{"formula": "CSnTi2 MAX phase", "case": "applied [11-20]–[1-100] shear of +1.5%", "xc": "PBE", "remark": "doubtful: the k-mesh, or the interpolation on it, may be too coarse", "electronic density of states near the Fermi level (within about 0.2 eV) [states/eV per atom]": 0.486}
{"formula": "Ge2Si4W3", "sg": "Cm", "case": "at a pressure of 8 GPa", "xc": "PBE", "electronic density of states near the Fermi level (within about 0.2 eV) [states/eV per atom]": 0.125}
{"formula": "Zr2SSeTe2", "sg": "P3m1", "xc": "LDA", "remark": "doubtful", "electronic density of states near the Fermi level (within about 0.2 eV) [states/eV per atom]": 0.261}
{"formula": "N3Ta2V", "sg": "P-6", "xc": "PBEsol", "remark": "doubtful", "electronic density of states near the Fermi level (within about 0.2 eV) [states/eV per atom]": 0.186}
{"formula": "FeNbSe4", "sg": "P-6m2", "xc": "rev-vdW-DF2", "electronic density of states near the Fermi level (within about 0.2 eV) [states/eV per atom]": 0.726, "near-E_F spin polarization [%]": -15.54, "largest atomic spin magnetic moment [Bohr magnetons]": 1.577}
{"formula": "C5Mo3Ta2", "sg": "P-6m2", "xc": "PBEsol", "electronic density of states near the Fermi level (within about 0.2 eV) [states/eV per atom]": 0.419}
{"formula": "BiClGa2", "sg": "P-6m2", "case": "in the unit cell of Ga2SbCl", "xc": "PBE", "electronic density of states near the Fermi level (within about 0.2 eV) [states/eV per atom]": 0.298}
{"formula": "Cu2MnSn", "sg": "Cmcm", "case": "-1.5% equibiaxial strain in (100)", "xc": "LDA", "electronic density of states near the Fermi level (within about 0.2 eV) [states/eV per atom]": 0.480, "near-E_F spin polarization [%]": -27.54, "largest atomic spin magnetic moment [Bohr magnetons]": 3.801, "experimental value": "unstrained Cu2MnSn (Heusler, Fm-3m): ordered moment = 4.1 μB (for Mn)"}
{"formula": "CuS2", "sg": "Pnnm", "xc": "PBE", "electronic density of states near the Fermi level (within about 0.2 eV) [states/eV per atom]": 0.444}
{"formula": "Ni2Pt", "sg": "I4/mmm", "case": "in the unit cell of PtCu2", "xc": "LDA (VWN)", "electronic density of states near the Fermi level (within about 0.2 eV) [states/eV per atom]": 1.819, "⟨v_F⟩ [10⁵ m/s]": 2.452, "near-E_F spin polarization [%]": -62.21, "largest atomic spin magnetic moment [Bohr magnetons]": 0.698}
{"formula": "alpha-Sn", "xc": "TPSS", "remark": "doubtful", "electronic density of states near the Fermi level (within about 0.2 eV) [states/eV per atom]": 0.053}
{"formula": "HfNb2Si4Ti", "sg": "R3m", "xc": "rSCAN", "electronic density of states near the Fermi level (within about 0.2 eV) [states/eV per atom]": 0.578}
{"formula": "Co2NiSi6", "sg": "I4/mmm", "case": "+1% biaxial strain in the (100) plane", "xc": "optB88-vdW", "electronic density of states near the Fermi level (within about 0.2 eV) [states/eV per atom]": 0.264}
{"formula": "α-CW2", "sg": "P-3m1", "case": "+0.8% equibiaxial strain in (0001)", "xc": "r2SCAN", "electronic density of states near the Fermi level (within about 0.2 eV) [states/eV per atom]": 0.442, "⟨v_F⟩ [10⁵ m/s]": 7.164, "strain-induced change in total energy [meV per atom]": 2.250, "mean in-plane stress (negative in compression) [GPa]": 3.501}
{"formula": "CSi3Sn4", "sg": "P3m1", "xc": "LDA", "electronic density of states near the Fermi level (within about 0.2 eV) [states/eV per atom]": 0.281}
{"formula": "TlFeO3", "sg": "R-3c", "case": "spins ferromagnetic", "xc": "rVV10", "electronic density of states near the Fermi level (within about 0.2 eV) [states/eV per atom]": 0.522, "near-E_F spin polarization [%]": -47.46, "largest atomic spin magnetic moment [Bohr magnetons]": 2.630}
{"formula": "alpha-Si2W", "case": "uniaxial strain ε = -1% along [100]", "xc": "PBE+SOC", "electronic density of states near the Fermi level (within about 0.2 eV) [states/eV per atom]": 0.089}
{"formula": "MoO5W", "sg": "I4mm", "xc": "rev-vdW-DF2", "electronic density of states near the Fermi level (within about 0.2 eV) [states/eV per atom]": 0.425}
{"formula": "CrFe2Al", "sg": "Fm-3m", "xc": "PBE", "electronic density of states near the Fermi level (within about 0.2 eV) [states/eV per atom]": 0.938, "⟨v_F⟩ [10⁵ m/s]": 1.270, "near-E_F spin polarization [%]": 88.00, "largest atomic spin magnetic moment [Bohr magnetons]": 0.975}
{"formula": "Ga2NAs", "sg": "R3m", "case": "on the lattice of Ga2NP", "xc": "r2SCAN", "electronic density of states near the Fermi level (within about 0.2 eV) [states/eV per atom]": 0.103}
{"formula": "AsMnPt", "sg": "F-43m", "case": "in the unit cell of MnPtSb", "xc": "PBE", "electronic density of states near the Fermi level (within about 0.2 eV) [states/eV per atom]": 0.343, "⟨v_F⟩ [10⁵ m/s]": 5.976, "near-E_F spin polarization [%]": 49.10, "largest atomic spin magnetic moment [Bohr magnetons]": 3.977, "intraband plasma frequency ω_p (isotropic average) [eV]": 4.067, "directionally averaged resistivity–mean free path product [10⁻¹⁶ Ω m²]": 18.32}
{"formula": "LiS2Sb", "sg": "Pmmm", "xc": "PBEsol", "electronic density of states near the Fermi level (within about 0.2 eV) [states/eV per atom]": 0.377, "⟨v_F⟩ [10⁵ m/s]": 5.189}
{"formula": "3R-NbS2", "sg": "R3m", "case": "+2.25% shear strain between [0001] and [11-20]", "xc": "vdW-DF-cx", "electronic density of states near the Fermi level (within about 0.2 eV) [states/eV per atom]": 0.862, "⟨v_F⟩ [10⁵ m/s]": 2.515}
{"formula": "MoS4Ta", "case": "free-standing 2D crystal, biaxially strained in plane by +1.6%", "xc": "optB86b-vdW", "electronic density of states near the Fermi level (within about 0.2 eV) [states/eV per atom]": 0.421}